Simulation summary

formula, space group, method, plasma frequency ωp [eV], root-mean-square Fermi velocity [×10⁵ m/s], resistivity–mean free path product (ρλ) [×10⁻¹⁶ Ω m²], minimum plasma energy ħω_p [eV], ħω_p (max) [eV], ρ × λ (best axis) [×10⁻¹⁶ Ω m²]
tetragonal La2BeSb4, P-4m2, r²SCAN+rVV10, 4.48, 8.04, 23.8, 1.67, 5.36, 17.8
rhombohedral HfZrCTe, R3m, r2SCAN, 2.57, 5.18, 39.8, 2.12, 2.77, 34.5
monoclinic Sc5Te6, C2/m, r²SCAN+rVV10, 3.46, 4.64, 20.1, 3.20, 3.80, 16.8
tetragonal CaFeRuAs2, I-4m2, r2SCAN, 1.73, 2.92, 51.2, 1.54, 1.81, 45.9